1. MnNaF4 in C2/m, No. 12, compare: structure: LDA against the same structure LDA energy above the lower-energy polymorph in the trial report 24 meV/atom
2. Zr2N2Te in I4/mmm, No. 139, compare: structure: LDA against the same structure LDA energy above the lower-energy polymorph in the trial report 93 meV/atom
3. β-Bi2Pd, compare: structure: LDA against the same structure LDA energy above the lower-energy polymorph in the trial report 52 meV/atom
4. c-Zr3N4 in I-43d, No. 220, compare: structure: LDA against the same structure LDA energy above the lower-energy polymorph in the trial report -13 meV/atom
5. TlLiO2 in I41/amd, No. 141, compare: structure: LDA against the same structure LDA energy above the lower-energy polymorph in the trial report 38 meV/atom
6. BiF3 in Fm-3m, No. 225, compare: structure: LDA against the same structure LDA energy above the lower-energy polymorph in the trial report 192 meV/atom
7. Li2GeO3 in Cmc21, No. 36, compare: structure: LDA against the same structure LDA energy above the lower-energy polymorph in the trial report 46 meV/atom
8. Ni2KP2 in I4/mmm, No. 139, compare: structure: LDA against the same structure LDA energy above the lower-energy polymorph in the trial report 38 meV/atom
9. Na2ZnO2 in Ibam, compare: structure: LDA against the same structure LDA energy above the lower-energy polymorph in the trial report 32 meV/atom
10. LuLiO2 in I41/amd, No. 141, compare: structure: LDA against the same structure LDA energy above the lower-energy polymorph in the trial report 7 meV/atom
11. orthorhombic MoO3, compare: structure: LDA against the same structure LDA energy above the lower-energy polymorph in the trial report 46 meV/atom
12. HP-Bi2O3 in P31c, No. 159, compare: structure: LDA against the same structure LDA energy above the lower-energy polymorph in the trial report 27 meV/atom